DFT results

crystal & space group & theory & result \\
\hline
cubic RuHfPb2O6 & Fm-3m & PW91 & density of electronic states g(E) within roughly 0.2 eV on either side of the Fermi level 0.283 states/eV per atom; electron spin polarization in an energy window around E_F -91.50 %; largest local spin magnetic moment μ_spin 1.218 Bohr magnetons \\
trigonal Hg3SeTe2 & P-3m1 & DFT (PBEsol) & volume per atom 25.7 Å³/atom \\
beta-strontium cyanamide & - & TASK & calculated E_g^dir 5.931 eV \\
Li6NbAsO8 & P2 & DFT (PBEsol) & volume per atom 8.9 Å³/atom \\